DFT results

| Crystal | Space group | Case | Method | Substitutional energy [eV] |
|---|---|---|---|---|
| SrCa5S6 | C2/m | Se substituting for S (site 1 of 2), 1 in 18 | PET-OMat-S (machine-learned potential) | 0.3 |